{"compound": "rhombohedral thorium nitride fluoride (ThNF)", "space_group": "R-3m", "method": "optPBE-vdW", "cell volume per atom [Å3/atom]": 16}
{"compound": "K3Na6As2P", "space_group": "Immm", "system": "-1.5% biaxial strain in the (010) plane", "method": "HSE", "calculated bandgap energy [eV]": 1.4}
{"compound": "rhombohedral Na2SrPbBr6", "space_group": "R3", "method": "GGA-PBEsol", "cell volume per atom [Å3/atom]": 33}
{"compound": "rhombohedral MgCdO2", "space_group": "R3m", "method": "HSE", "electron band mass [m0]": 0.28}